Q: What does r²SCAN give for the (103) facet of defect chalcopyrite cadmium thiogallate?
A: The surface energy γ is 0.63 J/m2.